{"formula": "HfBr4 adsorbed on hydroxylated monoclinic HfO2(-111), with 2.3 terminal OH and 2.3 bridging OH per nm²", "case": "coverage 0.76 per nm², reacted: split into HfBr3 (on Hf and O) and Br (on Hf), 1 Br-Hf bond opened", "xc": "r²SCAN+rVV10", "remark": "not checked against measurements; other products may be lower", "reactive chemisorption energy, gas-phase reference (negative = exothermic) [eV]": -3.33}
{"formula": "Sn(NMe2)4 adsorbed on Si(100)-(2×1), with one H on each dimer atom", "case": "coverage 0.85 per nm², reacted: split into SnC6H18N3 (on Si) and C2H6N (on Si), 1 Sn-N bond opened", "xc": "RPBE-D3//r²SCAN+rVV10", "remark": "not checked against measurements; other products may be lower", "reactive chemisorption energy, gas-phase reference (negative = exothermic) [eV]": -1.06}
{"formula": "Ta(NtBu)(NMe2)3 adsorbed on α-cristobalite SiO2(101) with 4.9 single silanols per nm²", "case": "coverage 0.61 per nm², reacted: TaC10H29N4 (with H2 from the surface, on O)", "xc": "rev-vdW-DF2//r²SCAN+rVV10", "remark": "the same calculation in r2SCAN+rVV10 missed its lab check; other products may be lower", "reactive chemisorption energy, gas-phase reference (negative = exothermic) [eV]": -2.58}
{"formula": "Si2Cl6 adsorbed on a bare TiSi2 (C54) (001) slab", "case": "coverage 0.64 per nm², reacted: split into Si2Cl2 (on Si and Ti), 3 × Cl (on Ti) and Cl (on Si and Ti), 4 Si-Cl bonds opened", "xc": "optB88-vdW", "remark": "not checked against measurements; the thin slab distorts; the surface is metastable, as it has a lower form; other products may be lower", "reactive chemisorption energy, gas-phase reference (negative = exothermic) [eV]": -4.84}
{"formula": "SiMe3(NMe2) adsorbed on hydroxylated anatase TiO2(001), with 4.7 terminal OH per nm²", "case": "coverage 0.78 per nm², reacted: SiC5H16N (with H from the surface, unbound)", "xc": "rev-vdW-DF2//r²SCAN+rVV10", "remark": "not checked against measurements; the real surface's reconstruction is left out; other products may be lower", "reactive chemisorption energy, gas-phase reference (negative = exothermic) [eV]": -1.27}
{"formula": "H2 on an otherwise clean Ru(0001) surface", "case": "coverage 0.99 per nm², reacted: split into 2 × H (on Ru), 1 H-H bond opened", "xc": "rev-vdW-DF2", "remark": "the same calculation in r2SCAN+rVV10 missed its lab check; other products may be lower", "reactive chemisorption energy, gas-phase reference (negative = exothermic) [eV]": -1.22}
{"formula": "AsH3 on O-precovered W(110) (half monolayer, threefold hollows, 2×1 periodicity)", "case": "coverage 0.88 per nm², reacted: split into AsH2 (on W) and H (on W), 1 As-H bond opened", "xc": "RPBE", "remark": "not checked against measurements; other products may be lower", "reactive chemisorption energy, gas-phase reference (negative = exothermic) [eV]": -0.83}
{"formula": "SiMe3Cl adsorbed on bare monoclinic ZrO2(-111)", "case": "coverage 0.75 per nm², reacted: split into SiC3H9 (on O) and Cl (on Zr), 1 Si-Cl bond opened", "xc": "HSE06-D3//r²SCAN+rVV10", "remark": "not checked against measurements; other products may be lower", "reactive chemisorption energy, gas-phase reference (negative = exothermic) [eV]": -2.67}